Computed values

Formula  System  Theory  Remark  Stable defect charge state q from VBM to CBM of Si [e]
an O vacancy near the interface of HfO2/SiO2 on Si(110)  2.2 Å into the amorphous SiO2 from interface 2, the first interface of SiO2 with HfO2, at a site bonded to 1 Hf + 1 Si  hybrid DFT (HSE06)  one site in one model; shallow levels aren't counted  0.00
O vacancy near the SiO$_{2}$/Si(001) interface (model 2)  0.8 Å into the Si from interface 1, at a site bonded to 2 Si  DFT (r2SCAN)  one site in one model; shallow levels aren't counted  0.00
Si$_{4}$O$_{5}$N$_{2}$ on Si(001)  Si dangling bond (backed by three Si, a model of the Pb1 centre) with P in place of the Si near the interface, 1.1 Å into the Si from interface 2  TASK  one site in one model; shallow levels aren't counted  0.00
oxygen vacancy near the HfO$_{2}$/Si(001) interface  5.2 Å into the amorphous HfO2 from interface 2, the lower (001) face of Si against HfO2, at a site bonded to 3 Hf  HISS  one site in one model; shallow levels aren't counted; the defect moves or rebonds away from this site; a nearby site is lower; a lower structure may be missing  2